DFT results

Calculations on a Si dangling bond (backed by two Si and one O) with added F near the interface of La-doped HfO2/SiO2 on Si(001) (0.4 Å above the lower Si(001)/SiO₂ interface, in the Si, interface 4) with DFT-HSE06 (remark: one site in one model; the site was built around H, so may be tight; a lower structure may be missing; not checked against measurements) yield a binding energy E_b (> 0 if bound) with respect to the F interstitial 6.6 Å deep in Si, for E_F at the Si VBM of 2.72 eV, an energy gained on trapping F from an interstitial site 6.6 Å deep in the Si with E_F at Si midgap of 3.54 eV and a binding energy E_b vs. F_i located 6.6 Å into the Si (E_F at the Si CBM, positive = bound) of 3.53 eV.